DFT results

SrAg(CO3)2 in C2/c by r²SCAN shifted to the HSE06 gap → static index of refraction (electronic only) 2.36, electronic contribution to the dielectric constant 5.59, double refraction at long wavelengths 1.140, birefringence at a wavelength of 589 nm 1.357, direct absorption onset at α = 1 μm⁻¹ 1.49 eV, theoretical absorption onset relative to the band gap 0.10 eV